Formula & Symmetry & Case & Theory & Remark & Mean density of states in a window of roughly ±0.2 eV centred on E$_F$ [states/eV per atom] \\
\hline
AuTl2 & I4/mcm & (101) surface, 6.8 Å film & DFT (PBE) & doubtful & 0.482 \\
iron (Fe) & - & thin (001)-oriented layer, about 8 Å thick & DFT-LDA & doubtful & 2.244 \\
L12 Pt$_3$Zn (111) surface & Pm-3m & 6.7 Å film & DFT (PBEsol) & - & 0.988 \\
indium (In) & - & thin (001)-oriented layer, about 12 Å thick & DFT (PBE) & - & 0.540 \\
fcc lithium (110) surface & - & 10.7 Å film & DFT (PBEsol) & - & 0.529 \\
SrPd$_2$BiP (110) surface & I4mm & 8.9 Å film & optB88-vdW & doubtful: the cells may differ in a second way, such as a distortion that only some of them made, so their differences needn't come from the stated change & 0.374 \\
fluorite-type cobalt disilicide (111) surface & Fm-3m & 9.2 Å film & DFT-LDA & - & 0.661 \\
C49 titanium disilicide & - & - & DFT-LDA & - & 0.267 \\
WC-type niobium nitride (11-20) surface & - & 7.3 Å film & DFT (PBEsol) & - & 0.549 \\
TaMoS$_2$Se$_2$ & Cm & - & MS2 & - & 0.468 \\
TaNb$_2$Se$_6$ & C2/m & 2D sheet, 1 layer & vdW-DF-cx & - & 0.639 \\
S-phase MgCuAl$_2$ (001) surface & - & 7.1 Å film & DFT (PBEsol) & - & 0.507 \\